Compound & Symmetry & Theory & Volume [Å³/atom] \\
\hline
CsAuO$_2$ & C2/c, No. 15 & r2SCANh & 24.9 \\
ordered Cs$_{0.5}$K$_{0.5}$F & Fd$\bar{3}$m, No. 227 & r2SCAN meta-GGA & 22.8 \\